## In₂Sc₃YN₆ (#38)
r²SCAN results
remark: doubtful: two programs disagree under PBEsol
hole effective mass (harmonic mean over directions): 0.743 mₑ